[HSE06 hybrid DFT] (100) orthorhombic Ba2Sr3Pd surface (Immm), 11.0 Å thick layer: calculated energy gap = 0.0 eV
[PBEsol+SOC] cubic MoCo2Al (Fm-3m): calculated energy gap = 0.0 eV
[HSE06 hybrid DFT] NiAs-type IrSn: calculated energy gap = 0.0 eV
[DFT (PBEsol)] ScHfN2 (R-3m), (11-20) surface, 7.9 Å film: calculated energy gap = 0.0 eV
[DFT (PBEsol)] (11-20) trigonal NiAuSnBi surface (P3m1), 4.2 Å thick layer: calculated energy gap = 0.0 eV
[HSE03] Ta4SnC2P, (11-20) film, about 8 Å thick (on the ordered crystal's own axes), with Ge for the outermost Sn: calculated energy gap = 0.0 eV
[HSE06+D3(BJ)] VSe2H (R3m): calculated energy gap = 1.4 eV
[BEEF-vdW] tetragonal YTi2Co2 (I4/mmm): calculated energy gap = 0.0 eV
[HSE06 hybrid DFT] (100) tetragonal Rb2CrCl4 surface (I4/mmm), 9.9 Å thick layer (remark: doubtful): calculated energy gap = 0.7 eV
[MS0] Li4TaNbV2S8 (Imm2): calculated energy gap = 0.2 eV
[HSE06 hybrid DFT] (110) tetragonal Sc3NiZn2 surface (P4/mmm), 6.8 Å thick layer: calculated energy gap = 0.0 eV
[TASK] Ca3SeC3 (P-6m2), (11-20) surface, 8.1 Å film: calculated energy gap = 1.9 eV